Simulation summary

Co7Hf2 (011) in Fmmm, #69 / DFT (r2SCAN) / surface formation energy 2.6 J/m2
PdCaSb (101) in Pnma, #62 / r2SCAN+rVV10 / surface formation energy 0.9 J/m2
Hf3ZnO in Cmcm, (010) surface / DFT (r2SCAN) / surface formation energy 1.6 J/m2
wurtzite-stannite CdCu2SiS4 (010) / r2SCAN+rVV10 / surface formation energy 0.4 J/m2
InPS4 (112) in I-4, #82 / DFT (r2SCAN) / surface formation energy 0.4 J/m2
PtMn3 (10-11) in P6_3/mmc, #194 / DFT (r2SCAN) / surface formation energy 1.9 J/m2
Ti2Al in P63/mmc, (21-30) surface / DFT (r2SCAN) / surface formation energy 2.2 J/m2
Mn5Co6Ga in P-3m1, (10-10) surface / DFT (r2SCAN) / surface formation energy 2.5 J/m2
RuTiSr2O6 (100) in P4/mmm, #123 / DFT (r2SCAN) / surface formation energy 1.2 J/m2
NiBaH4 (001) in Cmcm, #63, NM calculation / DFT (r2SCAN) (remark: perhaps lowered by a distortion) / surface formation energy 0.4 J/m2
CuMn2Ti3P6O24 (1-11) in P1, #1 / DFT (r2SCAN) (remark: may be polar) / surface formation energy 0.7 J/m2
Pt2Rh2Re (105) in I4/mmm, #139 / DFT (r2SCAN) / surface formation energy 2.1 J/m2